Calculated properties

| Compound | Symmetry | Theory | Remark | Formation energy [eV/atom] |
|---|---|---|---|---|
| BaPd₃Ge | Imma | rev-vdW-DF2 | doubtful: it includes the strain energy of another functional's geometry | -0.61 |
| C₈H₆CrO₄ | P1̄ | r2SCAN | doubtful: it includes the strain energy of another functional's geometry | -0.40 |